Crystal  Symmetry  Theory  Result
tetragonal Ge4 La2 Pt1 Rh3  P-4m2, tetragonal  DFT (r2SCAN)  permittivity at 633 nm (ε1) -2.1; permittivity at 633 nm (ε2) 12
Fr2NaNpCl6  Fm-3m  r2SCAN+rVV10  computed least direct gap 1.91 eV; computed band gap with spin-orbit coupling 1.71 eV
rhombohedral Au1 Pd1 Sr1 Zn1  R3m, rhombohedral  DFT (r2SCAN)  volume 22.6 Å³/atom
Ta6Ru5Rh  C2/m  DFT (r2SCAN)  reflectance (450 nm) 58 %; reflectance (550 nm) 56 %; reflectance (633 nm) 56 %; reflectance (650 nm) 56 %